Simulation summary

crystal	space group	system	method	remark	result
tetragonal rubidium magnesium antimonide (RbMgSb)	P4/nmm, #129	-	r²SCAN	-	orientationally averaged effective hole mass (harmonic average) 0.533 m_e
tetragonal strontium zirconium antimonide (SrZrSb)	I4/mmm, #139	-	r²SCAN	-	density of states N(E) averaged over approximately E<sub>F</sub> ± 0.2 eV 0.923 states/eV per atom
rhombohedral gallium lead bromide (Ga<sub>2</sub>PbBr<sub>6</sub>)	R3, #146	-1.5% isotropic strain within the (0001) plane	HSE06+D3	-	calculated E<sub>gap</sub> 3.50 eV
tetragonal NbIr<sub>2</sub> intermetallic	I4/mmm, #139	-	r²SCAN	-	volume 15.8 Å3/atom
cubic NdNi4Ag	F-43m	-	PBEsol+U	-	density of states N(E) averaged over approximately E<sub>F</sub> ± 0.2 eV 1.091 states/eV per atom; spin polarization P close to the Fermi level 1.98 %; maximum local spin moment 2.883 μB
rhombohedral Si<sub>3</sub>Ge<sub>7</sub>	R3m, #160	+1% isotropic strain within the (0001) plane	GFN1-xTB (tight binding)	-	E(ε) − E(0) 2.137 meV per atom; avg. in-plane stress (+ = tension) 1.430 GPa
MgSn3Se4	Cmmm	-	PBEsol+SOC	doubtful: it includes the strain energy of another functional's geometry	E<sub>form</sub> -0.61 eV per atom
monoclinic copper aluminum gallium oxide (Cu<sub>3</sub>AlGa<sub>2</sub>O<sub>6</sub>)	C2/m, #12	-	MS-PBEl	-	volume 10.8 Å3/atom
rhombohedral NaSc2BiO6	R3	-	r²SCAN	-	minimum optical phonon frequency ω<sub>min</sub> at the Γ point (imaginary modes negative) 148.7 1/cm
hexagonal ZrCu<sub>3</sub> intermetallic	P6<sub>3</sub>/mmc, #194	-	EAM (force field)	doubtful: it relaxed to a cell whose proportions differ from the given one's by over 8%	volume 13.6 Å3/atom
ScZnRhO4	Imma	+0.75% biaxial strain in the (100) plane	HISS	-	calculated E<sub>gap</sub> 3.70 eV
tetragonal TaWRu<sub>4</sub>Rh<sub>2</sub> intermetallic	P4/mmm, #123	-	PET-OMat-S (machine-learned potential)	-	E<sub>form</sub> -0.23 eV per atom